Simulation summary

Task: estimate the HSE06 result for the (11-20) surface of SrCdSnH2 [P3m1] (7.1 Å film).
Answer: electron affinity 3.52 eV

Q: What does PBEsol give for S substituting for N in rock-salt ScN [Fm-3m] (1 in 16)?
A: The density of states within about 0.4 eV of the Fermi level is 0.072 states/eV per atom.

Q: What does r2SCAN give for V substituting for Cr in W2MoCrN4 [P-3m1] (1 in 4) (remark: doubtful)?
A: The substitution energy is -3.39 eV.

Q: What does SevenNet-0 (machine-learned potential) give for an ordered Hf₀.₅Zr₀.₅O₂(010) slab [Pmmn, no. 59] (5.4-Å-thick slab)?
A: The surface energy is 1.52 J/m².

Task: estimate the r2SCAN+rVV10 result for a 2D sheet of PbC₂O₄ [P1̄, no. 2] (2-layer).
Answer: ionization potential 5.96 eV

Task: estimate the PBE result for Pt substituting for Ru in RuNiSi4 [P4/mmm] (1 in 4).
Answer: substitution energy -0.57 eV

Task: estimate the WC result for a Mo-for-Nb substitution in Li₂NbBiO₆ [R3, no. 146] (site fraction 1/4) (remark: doubtful).
Answer: net spin moment of the cell 0.454 μB and largest spin moment on one atom 0.032 μB

Q: What does r2SCAN give for a Fe₂Si(001) slab [I4/mmm, no. 139] (4.4-Å-thick slab)?
A: The work function is 4.55 eV.

Q: What does HSEsol give for NbV₃O₈ [Cmmm, no. 65]?
A: The largest spin moment on one atom is 1.135 μB.

Task: estimate the HSE06@PBE result for a 2D sheet of InGaSeTe [R3m, no. 160] (2-layer) (remark: doubtful).
Answer: electron affinity 4.34 eV

Task: estimate the PBEsol result for CoNi2Sn2S2 [C2/m].
Answer: mean distance from Ni to its 2 nearest neighbours 2.159 Å and mean distance from Co to its 2 nearest neighbours 2.159 Å

Q: What does PBEsol give for a TiCoNiAl(110) slab [P4mm, no. 99] (6.2-Å-thick slab)?
A: The work function is 4.47 eV.

Q: What does PBE+D3(BJ) give for a neutral W vacancy (next to 2 Se and 4 Te) in WMoSe3Te [Imm2] (24-atom cell, from the pure elements)?
A: The formation energy is 3.01 eV.

Task: estimate the PBE result for a S-for-Cl substitution in Sn₂SbCl [R3̄m, no. 166] (site fraction 1/7).
Answer: lattice constant a 4.461 Å, lattice constant c 20.99 Å, mean distance from the doped site to its 6 nearest neighbours 2.975 Å and change in volume per atom -2.363 %

Q: What does BLYP give for monoclinic AlGaO₃?
A: The hole mass (harmonic mean over directions) is 4.059 m_e.

Q: What does HSE06@PBE give for LaAgO₂ [P6₃/mmc, no. 194]?
A: The calculated widest gap near the Fermi level is 4.189 eV and the calculated gap between filled and empty levels is 4.189 eV.